Task: estimate the r2SCAN+rVV10 result for the band of the O-H stretch of weakly hydrogen-bonded OH bonded to Mo and Si (one mode per cell) at the reacting site after the step O-MoOCl3* + H → O-MoOCl2* + HCl (earlier: MoOCl4 binds at O-H and loses Cl as HCl) on (101) surface of α-cristobalite SiO2 with 4.9 Q³ silanols/nm² (1.6 nm² per periodic cell) (remark: not checked against measurements; the product may have lower forms).
Answer: infrared band strength per cell for out-of-plane polarisation 0.8 km/mol